When NaLuTi2O6 (space group Pmn21) is calculated with DFT-HSE06, the calculated band gap is 4.10 eV.